Simulation summary

Calculations on the (110) TaVC$_{2}$ surface in No. 123 (slab thickness = 8.6 Å) with PBEsol yield an electronic density of states near the Fermi level (within about 0.2 eV) of 0.517 states/eV per atom.